First-principles data

| compound | symmetry | system | theory | remark | result |
|---|---|---|---|---|---|
| FeCr2O4 | Cmcm | neutral Cr-on-Fe antisite, 42-atom cell | OFR2 | - | total spin magnetic moment of the cell 0.031 Bohr magnetons; maximum site-projected spin moment 3.502 Bohr magnetons |
| fergusonite yttrium niobate | - | Na replacing Nb, site fraction 1/4 | PBEsol+SOC | - | total spin magnetic moment of the cell 4 Bohr magnetons; maximum site-projected spin moment 0.640 Bohr magnetons; highest atom-resolved orbital moment m_L in absolute value 0.006 Bohr magnetons |
| wurtzite-stannite Cu2MnS4Si | - | neutral Mn vacancy defect, 32-site supercell | PBEsol | - | total spin magnetic moment of the cell 13 Bohr magnetons; maximum site-projected spin moment 3.954 Bohr magnetons |
| rhombohedral BiMg2O6Y | R3 | W replacing Bi, site fraction 1/4 | HSE06 | doubtful | total spin magnetic moment of the cell 0.000 Bohr magnetons; maximum site-projected spin moment 0.000 Bohr magnetons |
| cubic Cu3N (copper(I) nitride) | Pm-3m | Cr replacing Cu, 4.17% Cr-doped | PBEsol | doubtful: the moment doesn't fit the electron count, so bands are partly filled on this k-mesh | total spin magnetic moment of the cell 3.936 Bohr magnetons; maximum site-projected spin moment 2.665 Bohr magnetons |
| thortveitite (Sc2Si2O7) | C2/m | Pb substituting for Sc, 16.7% Pb | r2SCAN | - | total spin magnetic moment of the cell 0.999 Bohr magnetons; maximum site-projected spin moment 0.266 Bohr magnetons |
| monoclinic N4Sc2SnZn | Pm | neutral N vacancy defect (next to 3 Sc and 1 Sn), 32-site supercell | LDA | doubtful: the moment doesn't fit the electron count, so bands are partly filled on this k-mesh | total spin magnetic moment of the cell 0.778 Bohr magnetons; maximum site-projected spin moment 0.119 Bohr magnetons |
| tetragonal Ba2Hf2O7Sr | I4/mmm | neutral Sr-on-Hf antisite, 24-site supercell | r2SCAN+D3(BJ)-ATM | - | total spin magnetic moment of the cell 2 Bohr magnetons; maximum site-projected spin moment 0.381 Bohr magnetons |